Calculated properties

## Si-O scission by HF(aq) in SiF3-OZr(OH)3 (Zr silicate cluster), with 3 extra explicit water molecules and 1 M etchant, via an associative route
r²SCAN-D4/SMD//B3LYP-D4 results
remark: this method missed its lab check; in ωB97M-V/SMD it lies below a neighboring minimum, so is no barrier from that side; includes the metal's uptake of water; the metal may hold too few waters; forms with a further bridge, which can be much lower, were left out
ΔG_TS4 relative to the sum of the isolated reactants (H transfer, T = 25 °C): -55.4 kJ/mol

## aqueous cleavage of the Ti-N bond of Ti(OOH)(OH)2-NHTi(OH)3 (a cluster model of titanium nitride in peroxide) by H2O2 (keeping its O-O bond), 3 added explicit waters, c(etchant) = 1 mol/L, via initial addition of the new group to the metal
ωB97M-V/C-PCM//B3LYP-D4 results
remark: this method missed its lab check; the vibrations don't confirm a saddle; includes the metal's uptake of water; the metal may hold too few waters; forms with a further bridge, which can be much lower, were left out
Gibbs free energy change at 25 °C on going from the separated reactants to transition state 4 (breaking of the Ti-N bond): -12.4 kJ/mol